First-principles data

Crystal  Space group  Case  Theory  Remark  Result
Ru substituting for Co at the Σ11 (113)[1-10] symmetric tilt grain boundary in fluorite CoSi2  -  substituting on the most open Co site, one solute atom per 0.94 nm²  DFT (r2SCAN)  not checked against measurements  segregation energy from a substitutional site in bulk CoSi2 (negative if bound) -1.47 eV
GaN  P63mc  S on N's site at the prismatic stacking fault on (11-20), with a shift of 1/2[1-101], charge +1  PBEsol on r2SCAN geometries  not checked against measurements  segregation energy (on the site nearest the fault plane, negative if bound) -0.322 eV
amorphous indium zinc oxide with an atomic In:Zn ratio of 1:1  -  In atom (bonded to 5 O; 3.51 Å from the defect) at an O vacancy holding one H (charge +1; as H on metal; the missing O was bonded to 1 In and 3 Zn; nearest metals Zn at 1.7 Å, In at 2.2 Å, Zn at 2.4 Å, Zn at 2.5 Å and In at 3.3 Å)  LAK on r2SCAN geometries  such values missed their lab check, which had only other elements; a learned potential made the glass  quadrupole coupling C_Q of ¹¹⁵In 163 MHz
dissociative electron capture by gaseous Ir(OAc)3 to form the Ir(OAc)2⁻ anion and neutral OAc  -  -  ωB97M-V//ωB97X-D3(BJ)  not checked against measurements  thermochemical threshold energy at 0 K 2.29 eV
aqueous conversion of [VO(O2)(OH)(H2O)2] (trigonal prismatic, singlet, ligand bound by 2 O) to [VO(HO2)(OH)2] (tetrahedral, singlet, ligand bound by 1 O, protonated at O)  -  balanced by liquid water; ligand, in any protonation state: peroxide  ωB97M-V/SMD//B3LYP-D4 with 12 explicit outer waters and a learned potential's vibrations  not checked against measurements; unsure by about 10 kJ/mol  standard Gibbs energy change at 25 °C 25.0 kJ/mol
CuAu-type BiNa  -  r2SCAN structure  r2SCAN + spin-orbit coupling  without dispersion, so weakly bound layers or chains may lie too far apart; the lattice has imaginary phonons at 295 K in one or more functionals  ballistic conductance per area (across the (001) plane) 0.162 ×10¹⁵ S/m²; ballistic conductance per area (across the (100) plane) 0.476 ×10¹⁵ S/m²; ballistic conductance per area (across the (110) plane) 0.548 ×10¹⁵ S/m²; ballistic conductance per area (across the (101) plane) 0.408 ×10¹⁵ S/m²; ballistic conductance per area (across the (111) plane) 0.509 ×10¹⁵ S/m²
the Σ3 (774)/(558)[1-10] asymmetric tilt grain boundary in bcc Mo  -  -  PBEsol + Landauer transport  the same calculation in r2SCAN missed its lab check  specific resistance 0.825 fΩ m²; mean electron reflection probability 50.6 %; Landauer conductance per area 0.6137 ×10¹⁵ S/m²
Lu-doped InGaZnO4 (R3m, 25% of Zn sites substituted, 3.1×10²¹ cm⁻³)  -  crystal with Ga and Zn in separate layers, periodic array of neutral dopants, at the undoped r2SCAN lattice, no spin-orbit coupling  LAK on r2SCAN geometries  the same calculation in HSE06 missed its lab check  rise of the absorption edge (undoped host with as many electrons in rigid bands) 1.960 eV; optical effective mass (undoped host with as many electrons in rigid bands) 0.646 m_e; unscreened plasma energy (undoped host with as many electrons in rigid bands) 2.56 eV
gaseous BMe(OMe)  -  name: methoxo(methyl)boron  ωB97M-V//ωB97X-D3(BJ)  -  B 2p share of the extra electron's orbital in the relaxed anion 40 %; B 2s share of the extra electron's orbital in the relaxed anion 26 %; H 1s share of the extra electron's orbital in the relaxed anion 7 %; O 2p share of the extra electron's orbital in the relaxed anion 4 %; share of the extra electron's orbital in the relaxed anion that lies outside the free atoms' occupied shells 16 %; root-mean-square radius of the extra electron's orbital in the relaxed anion 2.1 Å
gaseous GaH(OtBu)  -  name: (tert-butoxo)hydridogallium  ωB97M-V//ωB97X-D3(BJ)  -  Ga 4p share of the orbital emptied by vertical ionization 32 %; Ga 4s share of the orbital emptied by vertical ionization 28 %; H 1s share of the orbital emptied by vertical ionization 15 %; O 2p share of the orbital emptied by vertical ionization 14 %; share of the orbital emptied by vertical ionization that lies outside the free atoms' occupied shells 7 %; root-mean-square radius of the orbital emptied by vertical ionization 1.9 Å
CH3CHO adsorbed on W(110)  -  -  optB88-vdW//rev-vdW-DF2  the same calculation in rev-vdW-DF2 missed its lab check  adsorption energy (negative if bound) -2.15 eV; formation energy (against CH4(g), H2O(g) and H2(g)) 0.34 eV
oxygen transfer to the surface (MoO2Cl2* → MoOCl2* + O*) on tetragonal MoSi2(112) with Si termination and an initial O adatom density of 7.3 nm⁻²  -  1.24 nm² cell  harmonic transition-state theory on optB88-vdW//rev-vdW-DF2  the same calculation in rev-vdW-DF2 missed its lab check on clean surfaces' barriers; the surface itself rearranges; an adsorbed state may be short-lived; it may split as it lands; the layer has a lower arrangement that the search missed; may include a further rebuilding of the surface; only an estimate, as no saddle converged; may be too fast, as any rise to the separated fragments isn't counted  log10 of the forward rate constant in s⁻¹ (200 °C) 10.6; log10 of the forward rate constant in s⁻¹ (300 °C) 11.0; log10 of the forward rate constant in s⁻¹ (400 °C) 11.2
acac adsorbed on Al-terminated θ-CuAl2(001)  -  acac: acetylacetonate  rev-vdW-DF2  the surface itself rearranges  net Bader charge on the adsorbate -2.49 e; work function change on adsorption (one adsorbate per 1.46 nm²) -0.41 eV; highest harmonic wavenumber of the adsorbate 3045 cm-1
Os(OH)(g) + e⁻ → Os(g) + OH⁻(g)  -  -  PBE0-D3(BJ)//ωB97X-D3(BJ)  not checked against measurements; includes a large, rough spin-orbit shift  thermochemical threshold energy at 0 K 2.14 eV
(Zn, Hf)-codoped w-Al0.67Sc0.33N with Zn on 2.08% and Hf on 2.08% of cation sites  -  stress-free, one quasi-random Al30Sc16HfZnN48 cell  DFT (LDA)  -  longitudinal sound speed along c at open circuit 8.15 km/s
beta-Ga2O3  C2/m, monoclinic  titanium on the gallium site neighboring interstitial oxygen, charge +1, at a 6-fold site of Ga and a 3-fold site of O, C1 symmetry  PBEsol at r2SCAN's lattice  -  bond length O-O (at the defect) 1.495 Å